Computed values

compound & system & theory & remark & result \\
\hline
a-In-Ga-O (cation ratio In:Ga = 1:1) & O atom (bonded to 3 In and 1 Ga; 3.43 Å from the defect) at interstitial H (charge +1; as a hydroxyl; nearest metals Ga at 2.5 Å, In at 2.7 Å, In at 2.7 Å, Ga at 2.8 Å and In at 3.1 Å) & DFT (r2SCAN) & not checked against measurements; a learned potential made the glass; without the cell's charged background, about 0.2 eV higher per unit of positive charge; with the core hole its sign may differ & initial-state oxygen 1s core-electron binding energy minus its mean value in the film without defects -0.20 eV; initial-state O 1s core-level binding energy shift relative to the same atom in the defect-free structure 0.00 eV \\
bare θ-TaN(0001), ending in Ta & ordered monolayer of the carboxylic acid C11H5F17O2 (R-COOH → RCOO* + ½ H2, R = 1H,1H,2H,2H-perfluorodecyl), 3.84 molecules per nm², 2 per cell & BEEF-vdW on rev-vdW-DF2 geometries & not checked against measurements & Φ$_{bare}$ 5.25 eV \\
O vacancy with added F near the HfO$_{2}$/Si(001) interface & 2.7 Å into the amorphous HfO2 from interface 1, the upper (001) face of Si against HfO2 & hybrid DFT (HSE06) & one site in one model & integrated spin density in charge state +1 0.00 μ_B; distance from the F atom to its nearest bonded neighbor, Hf, in the +1 charge state 2.212 Å; IAO charge of the F atom, charge state +1 -0.49 e \\
α-cristobalite SiO$_{2}$(101) surface with 4.9 single silanol groups/nm² & reaction O-AlEt2* + H2O2 → O-AlEt(OOH)* + C2H6 (co-reactant's ligand exchange; following O-H* + AlEt3 → O-AlEt2* + C2H6; the grafted Al is bonded to one O and one OH of the surface), 1.63 nm² cell & HSE06-D3(BJ)//r2SCAN+rVV10 with a ωB97M-V cluster correction & not checked against measurements & overall reaction energy ΔE (isolated reactants → isolated products) -1.36 eV; reaction energy from isolated reactants to adsorbed products (before desorption) -1.29 eV \\